Simulation summary

Crystal  Symmetry  System  Theory  Work function [eV]
MnFe2CoNi2  P4/mmm  (110) surface, 5.2 Å film  SOGGA  4.7